Formula; Method; Result
BeS (110) with a MgBr2 (0001) overlayer; r2SCAN+rVV10 with HSE06 band edges; "VBO (MgBr2 − BeS) -0.861 eV; CBO (MgBr2 − BeS) 0.521 eV"
InTaO4 (110) with a NaNO3 (10-14) overlayer; r2SCAN+rVV10 with HSE06 band edges; "VBO (NaNO3 − InTaO4) -1.56 eV; CBO (NaNO3 − InTaO4) -1.79 eV"
P63/mmc BN(0001) on P21/c As2Se3(010); r2SCAN+rVV10 with HSE06 band edges; "VBO (BN − As2Se3) -0.981 eV; CBO (BN − As2Se3) 2.57 eV"
Fm-3m KBr(100) on P-421m AgYTe2(100); r2SCAN+rVV10 with HSE06 band edges; "VBO (KBr − AgYTe2) -0.861 eV; CBO (KBr − AgYTe2) 3.22 eV"
SnO (001) with a ZnTe (100) overlayer; r2SCAN+rVV10 with HSE06 band edges; "VBO (ZnTe − SnO) 0.191 eV; CBO (ZnTe − SnO) 1.98 eV"
InBr (110) with a Si3Ge (112) [diamond structure (110)] overlayer; r2SCAN+rVV10 with HSE06 band edges; "VBO (Si3Ge − InBr) -0.179 eV; CBO (Si3Ge − InBr) -0.660 eV"
Cu3NbSe4 (100) with a BiOI (001) overlayer; r2SCAN+rVV10 with HSE06 band edges; "VBO (BiOI − Cu3NbSe4) -1.87 eV; CBO (BiOI − Cu3NbSe4) -2.01 eV"
BaSe (100) with a PbClF (001) overlayer; r2SCAN+rVV10 with HSE06 band edges; "VBO (PbClF − BaSe) -2.15 eV; CBO (PbClF − BaSe) -0.532 eV"
Ca4Sb2O (001) with a KBr (100) overlayer; r2SCAN+rVV10 with HSE06 band edges; "VBO (KBr − Ca4Sb2O) -3.63 eV; CBO (KBr − Ca4Sb2O) 0.520 eV"
B (10-11) with a cubic CuI (111)A overlayer; r2SCAN+rVV10 with HSE06 band edges; "VBO (CuI − B) -1.05 eV; CBO (CuI − B) -0.544 eV"
KN3 (112) with a KMgF3 (100) overlayer; r2SCAN+rVV10 with HSE06 band edges; "VBO (KMgF3 − KN3) -2.88 eV; CBO (KMgF3 − KN3) 1.39 eV"
BaI2 (001) with a TlI (010) overlayer; r2SCAN+rVV10 with HSE06 band edges; "VBO (TlI − BaI2) 0.402 eV; CBO (TlI − BaI2) -1.24 eV"